1. monoclinic HfO$_2$, Co interstitial (Co$_{\mathrm{i}}$), M$_{tot}$ = 2 μ_B at q = +3, M$_{tot}$ = 1 μ_B at q = +2: HSE06 (remark: the host also self-traps holes; such energies were too low in their lab check) E$_{em}$^vert (h⁺ capture, initial q = +2) 0.18 eV, vertical photoionization energy for hole emission from charge state +3 1.92 eV